Computed values

Formula & Space group & System & Functional & Remark & Result \\
\hline
MgZn3O4 & Cm & - & PBEsol & - & mean electron mass 0.20 electron masses \\
rhombohedral NaScS$_2$ (sodium scandium sulfide) & R-3m & uniaxial strain ∥ [11-20]: +3% & GW (G0W0@HSE06) & - & computed smallest direct gap 4.582 eV \\
rhombohedral Mg$_2$HgZn$_2$Se$_5$ (magnesium mercury zinc selenide) & R3m & - & r2SCAN & - & hole mass (harmonic mean over directions) 0.351 m_e \\
Cs2PtC6N6 & P-31m & - & r2SCAN & doubtful & hole mass (harmonic mean over directions) 5.567 m_e \\